W(CO)6 adsorbed on amorphous Al2O3 with 7.2 OH per nm² (1.11 nm² cell) was studied in ωB97M-V//r²SCAN+rVV10 (remark: not checked against measurements; includes a surface proton's move; one patch of a glass that a learned potential made; the slab has a lower form), where its E_ads of the molecule (negative = bound) equals -0.86 eV.
The reaction Hf(NMe2)4 → Hf(NMe2)3* + NMe2* (Hf(NMe2)4 = tetrakis(dimethylamido)hafnium) at a full inhibitor layer of HCOOH (bound by HCOOH → CHO2* + ½ H2; 7.4 per nm²) on clean W(110) (1.48 nm² cell, gas at 10 Pa) was studied in transition-state theory on rev-vdW-DF2//r²SCAN+rVV10 (remark: not checked against measurements; from a constrained structure, not a true saddle; the inhibitors move aside, over an unknown barrier; with estimated vibrations), where its decadic logarithm of the rate coefficient in s⁻¹ for reaction out of the adsorbed state at 250 °C equals -24.6.